- RhMg₂ in I4/mmm: r2SCAN meta-GGA (remark: not checked against measurements) open-sheet share of the Fermi surface area 97 %, closed hole pockets, proportion of FS area 3 %
- C54 TiGe₂, a < b < c axis setting: r2SCAN meta-GGA (remark: not checked against measurements) open-sheet share of the Fermi surface area 47 %, closed electron pocket share of the Fermi surface area 37 %, closed hole pockets, proportion of FS area 16 %
- Cu₂CaGe₂ in I4/mmm: r2SCAN meta-GGA (remark: not checked against measurements) open-sheet share of the Fermi surface area 87 %, closed hole pockets, proportion of FS area 13 %
- NiAs-type RhTe: r2SCAN meta-GGA (remark: not checked against measurements) open-sheet share of the Fermi surface area 86 %, closed electron pocket share of the Fermi surface area 14 %
- InMgLi₂ in Fm3̄m: r2SCAN meta-GGA (remark: not checked against measurements) open-sheet share of the Fermi surface area 86 %, closed hole pockets, proportion of FS area 6 %, closed electron pocket share of the Fermi surface area 8 %
- Pd2Be in I4/mmm: r2SCAN meta-GGA (remark: not checked against measurements) open-sheet share of the Fermi surface area 100 %
- SnPd₂Li in Fm3̄m: r2SCAN meta-GGA (remark: not checked against measurements; the lattice has imaginary phonons at 295 K in one or more functionals) open-sheet share of the Fermi surface area 79 %, closed hole pockets, proportion of FS area 21 %
- Cu₂LiSi in Fm3̄m: r2SCAN meta-GGA (remark: not checked against measurements) open-sheet share of the Fermi surface area 92 %, closed hole pockets, proportion of FS area 8 %
- L21 InCu₂Lu: r2SCAN meta-GGA (remark: not checked against measurements) closed hole pockets, proportion of FS area 57 %, closed electron pocket share of the Fermi surface area 43 %
- Cu₂As in P4/nmm: r2SCAN meta-GGA (remark: not checked against measurements) open-sheet share of the Fermi surface area 80 %, closed hole pockets, proportion of FS area 17 %, closed electron pocket share of the Fermi surface area 2 %
- CdCu₂ Laves phase in P6₃/mmc: r2SCAN meta-GGA (remark: not checked against measurements) open-sheet share of the Fermi surface area 46 %, closed electron pocket share of the Fermi surface area 51 %, closed hole pockets, proportion of FS area 2 %
- AlV₂C MAX phase: r2SCAN meta-GGA (remark: not checked against measurements) open-sheet share of the Fermi surface area 100 %
- delta-Al₃Pd₂: r2SCAN meta-GGA (remark: not checked against measurements) open-sheet share of the Fermi surface area 74 %, closed hole pockets, proportion of FS area 18 %, closed electron pocket share of the Fermi surface area 8 %
- WRh3 in P63/mmc: r2SCAN meta-GGA (remark: not checked against measurements) open-sheet share of the Fermi surface area 71 %, closed hole pockets, proportion of FS area 26 %, closed electron pocket share of the Fermi surface area 3 %
- ZrSi2-type LuGe₂: r2SCAN meta-GGA (remark: not checked against measurements) open-sheet share of the Fermi surface area 79 %, closed hole pockets, proportion of FS area 19 %
- Au₂Nb in P6/mmm: r2SCAN meta-GGA (remark: not checked against measurements; the lattice has imaginary phonons at 295 K in one or more functionals) open-sheet share of the Fermi surface area 48 %, closed electron pocket share of the Fermi surface area 27 %, closed hole pockets, proportion of FS area 24 %
- CaPd2P2 in I4/mmm: r2SCAN meta-GGA (remark: not checked against measurements) open-sheet share of the Fermi surface area 100 %
- Li2RhGa in F-43m: r2SCAN meta-GGA (remark: not checked against measurements) open-sheet share of the Fermi surface area 52 %, closed hole pockets, proportion of FS area 37 %, closed electron pocket share of the Fermi surface area 11 %
- BeTa₂ in I4/mcm: r2SCAN meta-GGA (remark: not checked against measurements) closed electron pocket share of the Fermi surface area 45 %, closed hole pockets, proportion of FS area 55 %
- Nb in Im-3m: r2SCAN meta-GGA (remark: not checked against measurements) open-sheet share of the Fermi surface area 41 %, closed hole pockets, proportion of FS area 59 %
- InCu₄Mg in F4̄3m: r2SCAN meta-GGA (remark: not checked against measurements) open-sheet share of the Fermi surface area 83 %, closed electron pocket share of the Fermi surface area 8 %, closed hole pockets, proportion of FS area 10 %
- cubic Laves phase LaAl₂: r2SCAN meta-GGA (remark: not checked against measurements) open-sheet share of the Fermi surface area 68 %, closed electron pocket share of the Fermi surface area 32 %, closed hole pockets, proportion of FS area 1 %
- PdY in Cmcm: r2SCAN meta-GGA (remark: not checked against measurements) open-sheet share of the Fermi surface area 99 %, closed electron pocket share of the Fermi surface area 2 %
- AlScCu₂ in Fm3̄m: r2SCAN meta-GGA (remark: not checked against measurements) closed electron pocket share of the Fermi surface area 41 %, closed hole pockets, proportion of FS area 59 %